Ru$_{3}$Ir$_{3}$Ti$_{2}$ (P$\bar{3}$m1) by HSE06 hybrid DFT → lowest optical-branch frequency at the BZ center (negative for an imaginary mode) 79.73 cm-1
Zr5Ge (P-62m) by HSE06 hybrid DFT → calculated E$_{gap}$ 0.00 eV
CdPb$_{4}$Te$_{5}$ (C2/m) by r2SCANh → calculated smallest valence-to-conduction band gap at the same k-point 1.646 eV
IrMn$_{2}$ (C2/m), at 6 GPa by BEEF-vdW → calculated E$_{gap}$ 0.00 eV
Mo$_{2}$W$_{2}$Se$_{3}$Te$_{5}$ (P3m1) by rSCAN (remark: doubtful: it includes the strain energy of another functional's geometry) → formation energy per atom -0.35 eV per atom
L10 AlMn by DFT (PBEsol) → magnetic moment per atom 1.14 Bohr magnetons per atom
Ag$_{3}$LiSc$_{4}$ (P4/mmm) by PET-OMAD-S (machine-learned potential) (remark: without LO-TO splitting) → highest Γ-point phonon frequency 361 cm-1
C$_{34}$H$_{44}$ (P$\bar{1}$), at 4.5 GPa by HSE06+D3 → conduction-band effective mass 1.91 mₑ
ordered Ti$_{0.8}$Zr$_{0.2}$Se$_{2}$ (P$\bar{3}$m1), +2.25% shear strain between [1-100] and [11-20] by rev-vdW-DF2 → average DOS within approximately ±0.4 eV of the Fermi level 0.379 states/eV per atom, strain energy 1.621 meV/atom, shear stress 1.017 GPa
Zn$_{12}$ScHfY$_{2}$ (P$\bar{6}$m2) by MACE-MPA-0 (machine-learned potential) → single-crystal elastic constant C11 68.25 GPa, single-crystal elastic constant C12 73.58 GPa, single-crystal elastic constant C13 45.42 GPa, single-crystal elastic constant C33 142.6 GPa, single-crystal elastic constant C44 35.03 GPa
Mo2CoNi2Si4 (P3m1) by vdW-DF-cx → volume per atom 13.9 A^3/atom
In7PAs4Sb2 (R3m) by PET-MAD-S 1.6 (machine-learned potential) → lowest optical-branch frequency at the BZ center (negative for an imaginary mode) 22.98 cm-1